Computed values

Crystal, Space group, System, Theory, Remark, Result
WN, Pm-3m, "Hf atom occupying a W lattice site (HfW), Δμi ≤ 0 and vacancy E_f ≥ 0 as the only bounds on the rich limits, no limits from other compounds", optB86b-vdW on r²SCAN geometries, not checked against measurements, "solution energy (W-rich, Hf from bulk Hf) -0.99 eV; solution energy (N-rich, Hf from bulk Hf) -2.07 eV"
TiSi, Pnma, "Ni atom occupying a Si lattice site (NiSi), Δμi ≤ 0 and vacancy E_f ≥ 0 as the only bounds on the rich limits, no limits from other compounds", r²SCAN, not checked against measurements, "solution energy (Ti-rich, Ni from bulk Ni) -0.73 eV; solution energy (Si-rich, Ni from bulk Ni) 0.88 eV"
NbC, Fm-3m, "Ag on C's site, rich limits set by the pure elements or spontaneous vacancies, ignoring other compounds", optB86b-vdW on r²SCAN geometries, not checked against measurements, "solution energy (Nb-rich, Ag from bulk Ag) 4.57 eV; solution energy (C-rich, Ag from bulk Ag) 4.70 eV"
Ni₃Si, Pm-3m, interstitial Ga (Gaᵢ), r²SCAN, not checked against measurements; it pushes an atom of Si off its site, solution energy (against bulk Ga) 3.54 eV
NbN, P-6m2, "Zr on Nb's site, rich limits set by the pure elements or spontaneous vacancies, ignoring other compounds", PBEsol on r²SCAN geometries, not checked against measurements, "solution energy (Nb-rich, Zr from bulk Zr) -0.32 eV; solution energy (N-rich, Zr from bulk Zr) -2.98 eV"
Ga₂O₃ in non-crystalline form, -, "one Ne atom, lowest-energy site in one cell, centered 2.72 Å from the nearest atom of the pristine glass, shortest contact Ne–O 2.78 Å", r²SCAN+rVV10, not checked against measurements; a learned potential made the glass, "solution energy (from the free gas, negative if bound) -0.11 eV; zero-point correction to the solution energy 0.02 eV"
NiAl, Pm-3m, Y atom occupying an Al lattice site (YAl), PBEsol on r²SCAN geometries, not checked against measurements, solution energy (against bulk Y and bulk Al) 1.98 eV
Zr, P63/mmc, interstitial Ir, optB86b-vdW on r²SCAN geometries, not checked against measurements, solution energy (against bulk Ir) 0.22 eV
Ta₂C, P-3m1, In atom occupying a Ta lattice site (InTa), RPBE on r²SCAN geometries, not checked against measurements, solution energy (against bulk In and bulk Ta) 3.42 eV
Al₂SiO₅ in non-crystalline form, -, "one Kr atom, lowest-energy site in one cell, centered 2.55 Å from the nearest atom of the pristine glass, shortest contact Kr–O 2.76 Å", r²SCAN+rVV10, not checked against measurements; a learned potential made the glass; bonds of the glass change; counted from a lower form of the glass, "solution energy (from the free gas, negative if bound) 1.19 eV; zero-point correction to the solution energy 0.03 eV"
RhAl, Pm-3m, "Ni atom occupying a Rh lattice site (NiRh), Δμi ≤ 0 and vacancy E_f ≥ 0 as the only bounds on the rich limits, no limits from other compounds", r²SCAN, not checked against measurements, "solution energy (Rh-rich, Ni from bulk Ni) 1.14 eV; solution energy (Al-rich, Ni from bulk Ni) -0.65 eV"
ZrN, Fm-3m, "Br trapped at a vacancy of Zr, Br neighboring 6 N and 4 Zr, vacancy creation included, reference states: Br₂(g) for added Br, elemental zirconium for removed Zr", r²SCAN+rVV10 on rescaled r²SCAN geometries, not checked against measurements, solution energy (without zero-point energy) 6.77 eV; solution energy (with zero-point energy from r2SCAN) 6.80 eV